{"formula": "LaScPd2Ga2", "sg": "P-3m1", "case": "(10-10) surface, 7.7 Å film", "xc": "DFT-r2SCAN", "surface energy [J/m2]": 1.37}
{"formula": "FePd3Cu", "sg": "Cmcm", "xc": "DFT-HSE06", "calculated band gap [eV]": 0.00}